Simulation summary

Compound; Space group; System; Theory; Result; experimental value
Al2HfO5; Pbam; -; r2SCAN meta-GGA; "ρ 6.77 g/cm^3; energy relative to the most stable decomposition products 77 meV/atom; cohesive energy 6.88 eV/atom"; -
Rb2La4O4Te3; I4/mmm; -; r2SCAN meta-GGA; "ρ 5.79 g/cm^3; cohesive energy 5.46 eV/atom"; -
Ba₉As₂Se₆; Pnnm; -; r2SCAN meta-GGA; "ρ 4.77 g/cm^3; cohesive energy 4.37 eV/atom"; -
Ti₄Ir₂C₃; P3̄m1; -; r2SCAN meta-GGA; "ρ 9.56 g/cm^3; energy relative to the most stable decomposition products 155 meV/atom; cohesive energy 6.99 eV/atom; density of states at the Fermi energy 0.29 per eV per atom"; -
Cs₅Cd₄As₂Te₂Br₃; P4/mmm; -; r2SCAN meta-GGA; "ρ 5.00 g/cm^3; energy relative to the most stable decomposition products 2 meV/atom; cohesive energy 2.53 eV/atom"; -
AlSbTe₃; P3̄m1; -; rev-vdW-DF2; "ρ 5.32 g/cm^3; energy relative to the most stable decomposition products 51 meV/atom"; -
HfPtSn; F-43m; -; r2SCAN+rVV10; "ρ 12.96 g/cm^3; energy relative to the most stable decomposition products -218 meV/atom; cohesive energy 6.50 eV/atom"; -
CsSi3BP4; Pbcm; -; vdW-DF-cx; "ρ 2.83 g/cm^3; energy relative to the most stable decomposition products 45 meV/atom"; -
barite-type plumbous sulfate; -; -; r2SCAN meta-GGA; "ρ 6.30 g/cm^3; energy relative to the most stable decomposition products -141 meV/atom; cohesive energy 4.44 eV/atom"; density = 6.38 g/cm³ (anglesite), cohesive energy = 2390.4 kJ/mol (298 K)
LiHf₄Zn₂Al₁₇; Cmmm; -; r2SCAN meta-GGA; "ρ 5.52 g/cm^3; energy relative to the most stable decomposition products 42 meV/atom; cohesive energy 4.07 eV/atom; density of states at the Fermi energy 0.32 per eV per atom"; -
BaSc₈As₄Se₆; Cmcm; -; r2SCAN meta-GGA; "ρ 4.96 g/cm^3; energy relative to the most stable decomposition products 17 meV/atom; cohesive energy 5.06 eV/atom; density of states at the Fermi energy 0.19 per eV per atom"; -
Zn₂InGa₂As₃Te₂; C2; -; r2SCAN+rVV10; "ρ 5.58 g/cm^3; energy relative to the most stable decomposition products 41 meV/atom; cohesive energy 3.05 eV/atom"; -
LiTiO₂; Fd3̄m; -; r2SCAN meta-GGA; "ρ 4.00 g/cm^3; energy relative to the most stable decomposition products 38 meV/atom; cohesive energy 5.82 eV/atom; density of states at the Fermi energy 0.43 per eV per atom"; LiTiO2 (Fm-3m): density = 3.8 g/cm³ (powder, cubic, disordered Li and Ti)
high-temperature barium metagermanate; -; -; r2SCAN meta-GGA; "ρ 5.02 g/cm^3; energy relative to the most stable decomposition products 15 meV/atom; cohesive energy 5.37 eV/atom"; BaGeO3 (hexagonal): density = 4.73 g/cm³
LiGdHg22Cd8S32; P1; -; r2SCAN+rVV10; "ρ 6.64 g/cm^3; energy relative to the most stable decomposition products 52 meV/atom; cohesive energy 2.49 eV/atom"; -
caesium tellurite (Cs₂TeO₃); P3̄; nonmagnetic calculation; r2SCAN meta-GGA; "ρ 4.58 g/cm^3; cohesive energy 3.64 eV/atom"; -